Computed values

At the r²SCAN+rVV10 level, Rb3PdBr6 (P21/c) shows a shortest Pd–Br distance of 2.49 Å and a shortest Rb–Br distance of 3.24 Å.
According to DFT (r2SCAN), triclinic NaPuAs$_{2}$O$_{7}$ (P1, triclinic) has a shortest As–O distance of 1.67 Å, a shortest Pu–O distance of 1.81 Å and a shortest Na–O distance of 2.28 Å.
At the r²SCAN+rVV10 level, C22H13BrO3 (P-1) shows a shortest C–H distance of 1.08 Å, a shortest C–O distance of 1.22 Å, a C–C nearest-neighbor distance of 1.35 Å and a shortest C–Br distance of 1.89 Å.
At the DFT (r2SCAN) level, orthorhombic KCuRhF$_{6}$ (Imma, orthorhombic) shows a shortest Cu–F distance of 1.85 Å, a shortest Rh–F distance of 1.98 Å and a shortest K–F distance of 2.80 Å.
At the DFT (r2SCAN) level, tetragonal Rh$_{5}$Zn$_{4}$Ge (P4/mmm, tetragonal) shows a shortest Rh–Zn distance of 2.55 Å and a shortest Rh–Ge distance of 2.56 Å.
At the DFT (r2SCAN) level, monoclinic Cu$_{2}$ZrTeSe$_{2}$ (C2/m, monoclinic) shows a shortest Cu–Se distance of 2.44 Å, a shortest Zr–Se distance of 2.55 Å and a shortest Cu–Te distance of 2.57 Å.
According to DFT (r2SCAN), orthorhombic ZrGaGe (Cmcm, orthorhombic) has a Ga–Ga nearest-neighbor distance of 2.71 Å, a Ge–Ge nearest-neighbor distance of 2.74 Å and a shortest Zr–Ge distance of 2.74 Å.
At the r²SCAN+rVV10 level, Ba4GaAs4 (P42/nmc) shows a shortest Ga–As distance of 2.52 Å and a shortest Ba–Ga distance of 3.26 Å.
According to DFT (r2SCAN), monoclinic CrRh$_{6}$Ir$_{2}$ (C2/m, monoclinic) has a shortest Cr–Rh distance of 2.63 Å, a shortest Rh–Ir distance of 2.66 Å and a Rh–Rh nearest-neighbor distance of 2.66 Å.
At the DFT (r2SCAN) level, NdNi2Al3 (P6/mmm, No. 191) shows a shortest Ni–Al distance of 2.52 Å and a shortest Nd–Ni distance of 3.07 Å.
At the r²SCAN+rVV10 level, rhombohedral AuSn$_{2}$Se (R$\bar{3}$m, rhombohedral) shows a shortest Au–Sn distance of 2.83 Å and a shortest Sn–Se distance of 2.95 Å.
At the DFT (r2SCAN) level, orthorhombic Y$_{3}$Co$_{2}$Si$_{3}$ (Cmcm, orthorhombic) shows a shortest Co–Si distance of 2.34 Å and a shortest Y–Si distance of 2.88 Å.